We ran r²SCAN+rVV10 on the Th(C₂O₄)₂·2H₂O (100) surface (C2/c) (top layer H, then H, a half-occupied layer of O and O) and found that its surface energy γ is 0.3 J/m².

When the Co₃BaO₆ (010) surface (C2/m) (top layer CoO₂, then BaCoO₂) is calculated with r²SCAN+U, the surface energy γ is 1.3 J/m².